Relaxed structures from a DFT study of SiMe3Cl adsorbed on bare zinc-blende ZnS(110)

They can include metastable forms and reference structures, such as a clean host or a free molecule. Learned potentials proposed many of the starting structures, and made any amorphous part.

A slab (C3ClH9S30SiZn30), relaxed in r2SCAN+rVV10 with the first 24 atoms held:
74
Lattice="11.3905 0 0 0 10.7391 0 0 0 29" pbc="T T F"
S 1.899 3.935 5
S 5.695 3.935 5.001
S 9.492 3.935 5
S 1.899 9.304 5
S 5.695 9.304 5.001
S 9.492 9.304 5
Zn 0 5.002 5.55
Zn 3.797 5.002 5.551
Zn 7.594 5.002 5.551
Zn 0 10.371 5.551
Zn 3.797 10.371 5.551
Zn 7.594 10.371 5.551
S 0 1.351 7.039
S 3.797 1.351 7.039
S 7.594 1.351 7.039
Zn 1.899 2.704 6.959
Zn 5.695 2.704 6.959
Zn 9.492 2.704 6.959
S 0 6.721 7.039
S 3.797 6.72 7.039
S 7.594 6.72 7.039
Zn 1.899 8.074 6.959
Zn 5.695 8.073 6.959
Zn 9.492 8.074 6.959
S 1.897 4.01 8.924
S 5.696 4.013 8.929
S 9.491 4.01 8.928
Zn 3.794 5.371 8.934
Zn 7.596 5.373 8.936
Zn 11.389 5.374 8.947
S 1.899 9.369 8.935
S 5.698 9.367 8.937
S 9.491 9.364 8.937
Zn 3.8 10.729 8.924
Zn 7.597 10.734 8.93
Zn 11.387 10.728 8.923
S 3.801 1.365 10.798
S 7.6 1.361 10.812
S 11.383 1.352 10.805
S 0.003 6.7 10.848
S 3.789 6.721 10.835
S 7.596 6.718 10.839
Zn 1.885 2.704 10.88
Zn 5.702 2.708 10.893
Zn 9.504 2.727 10.904
Zn 1.879 8.069 10.907
Zn 5.694 8.065 10.909
Zn 9.507 8.06 10.911
Zn 3.796 4.996 12.319
Zn 7.611 4.989 12.319
Zn 3.806 10.398 12.28
Zn 7.588 10.384 12.291
Zn 11.371 10.386 12.295
Zn 0.022 5.114 12.53
S 1.911 3.889 12.843
S 1.901 9.353 12.848
S 5.703 3.929 12.86
S 9.502 3.921 12.867
S 5.689 9.318 12.862
S 9.481 9.319 12.861
H 3.151 7.061 13.981
Cl 0.019 6.655 14.561
H 3.665 5.538 14.787
C 3.276 6.548 14.938
H 4.027 7.112 15.498
Si 1.675 6.494 15.889
H 1.466 4.056 16.061
H 1.565 8.897 16.381
C 1.448 4.883 16.774
C 1.478 7.984 16.974
H 0.501 4.851 17.316
H 2.26 4.729 17.49
H 0.509 7.991 17.474
H 2.26 8 17.738

A slab (C3ClH9S30SiZn30), relaxed in r2SCAN+rVV10 with the first 24 atoms held:
74
Lattice="11.3905 0 0 0 10.7391 0 0 0 29" pbc="T T F"
S 1.899 3.935 5
S 5.695 3.935 5.001
S 9.492 3.935 5
S 1.899 9.304 5
S 5.695 9.304 5.001
S 9.492 9.304 5
Zn 0 5.002 5.55
Zn 3.797 5.002 5.551
Zn 7.594 5.002 5.551
Zn 0 10.371 5.551
Zn 3.797 10.371 5.551
Zn 7.594 10.371 5.551
S 0 1.351 7.039
S 3.797 1.351 7.039
S 7.594 1.351 7.039
Zn 1.899 2.704 6.959
Zn 5.695 2.704 6.959
Zn 9.492 2.704 6.959
S 0 6.721 7.039
S 3.797 6.72 7.039
S 7.594 6.72 7.039
Zn 1.899 8.074 6.959
Zn 5.695 8.073 6.959
Zn 9.492 8.074 6.959
Zn 0.003 0.001 8.934
Zn 3.799 0.004 8.947
Zn 7.591 0.004 8.935
S 1.898 4 8.934
S 5.696 3.994 8.937
S 9.489 3.997 8.937
Zn 3.8 5.359 8.924
Zn 7.59 5.365 8.93
Zn 11.387 5.36 8.924
S 1.9 9.379 8.924
S 5.696 9.379 8.928
S 9.491 9.382 8.929
S 3.794 1.331 10.847
S 7.591 1.349 10.839
S 0.007 1.351 10.835
S 3.804 6.72 10.806
S 7.587 6.731 10.813
S 11.387 6.734 10.798
Zn 1.917 2.7 10.907
Zn 5.681 2.691 10.911
Zn 9.494 2.695 10.909
Zn 1.912 8.074 10.88
Zn 5.683 8.096 10.905
Zn 9.486 8.078 10.893
Zn 3.816 5.015 12.296
Zn 7.6 5.015 12.291
Zn 11.382 5.029 12.282
Zn 0 10.367 12.322
Zn 7.576 10.359 12.32
Zn 3.775 10.485 12.529
S 1.896 3.982 12.849
S 1.886 9.259 12.842
S 5.708 3.949 12.862
S 9.498 3.949 12.862
S 5.685 9.293 12.868
S 9.484 9.298 12.86
H 0.663 1.64 13.935
Cl 3.767 1.295 14.556
H 0.06 0.188 14.806
C 0.507 1.18 14.914
H 11.179 1.813 15.441
Si 2.105 1.079 15.869
H 2.301 9.377 15.945
H 2.217 3.46 16.455
C 2.327 10.173 16.691
C 2.3 2.526 17.013
H 3.276 10.117 17.225
H 1.518 9.996 17.405
H 3.267 2.512 17.518
H 1.515 2.513 17.774

A slab (C3ClH9S30SiZn30), relaxed in r2SCAN+rVV10 with the first 24 atoms held:
74
Lattice="11.3905 0 0 0 10.7391 0 0 0 29" pbc="T T F"
S 1.899 3.935 5
S 5.695 3.935 5.001
S 9.492 3.935 5
S 1.899 9.304 5
S 5.695 9.304 5.001
S 9.492 9.304 5
Zn 0 5.002 5.55
Zn 3.797 5.002 5.551
Zn 7.594 5.002 5.551
Zn 0 10.371 5.551
Zn 3.797 10.371 5.551
Zn 7.594 10.371 5.551
S 0 1.351 7.039
S 3.797 1.351 7.039
S 7.594 1.351 7.039
Zn 1.899 2.704 6.959
Zn 5.695 2.704 6.959
Zn 9.492 2.704 6.959
S 0 6.721 7.039
S 3.797 6.72 7.039
S 7.594 6.72 7.039
Zn 1.899 8.074 6.959
Zn 5.695 8.073 6.959
Zn 9.492 8.074 6.959
Zn 3.799 0 8.938
Zn 7.593 0.003 8.935
Zn 11.388 0 8.938
S 1.898 4.005 8.926
S 5.697 3.998 8.936
S 9.489 3.998 8.936
Zn 3.802 5.362 8.926
Zn 7.593 5.368 8.934
Zn 11.385 5.363 8.925
S 1.898 9.38 8.922
S 5.697 9.377 8.931
S 9.49 9.377 8.931
S 0.001 1.345 10.838
S 3.794 1.345 10.838
S 7.593 1.351 10.835
S 3.802 6.728 10.806
S 7.593 6.724 10.825
S 11.383 6.728 10.806
Zn 1.897 2.698 10.885
Zn 5.691 2.699 10.911
Zn 9.495 2.699 10.911
Zn 1.897 8.073 10.879
Zn 5.696 8.086 10.906
Zn 9.49 8.086 10.906
Zn 3.812 5.022 12.293
Zn 7.592 5.008 12.311
Zn 11.372 5.022 12.293
Zn 7.592 10.37 12.324
Zn 0.002 10.403 12.385
Zn 3.792 10.403 12.385
S 1.897 3.969 12.823
S 1.897 9.27 12.835
S 5.693 3.94 12.869
S 9.492 3.94 12.868
S 5.696 9.301 12.869
S 9.489 9.301 12.869
H 0.403 1.653 14.021
H 3.382 1.651 14.019
H 0.281 0.074 14.887
H 3.506 0.074 14.887
C 0.354 1.159 15
C 3.432 1.159 14.998
H 4.34 1.507 15.495
H 10.838 1.505 15.498
H 1.891 4.022 15.753
Si 1.893 1.572 15.977
C 1.894 3.322 16.591
H 1.012 3.515 17.204
H 2.778 3.517 17.2
Cl 1.895 0.329 17.64
